DFT results

When CuBe2InS4 (No. 121) is calculated with r2SCAN, the bulk modulus K is 85 GPa. We ran PBEsol on Ca3Ga2O6 (No. 14) and found that its bulk modulus K is 84 GPa.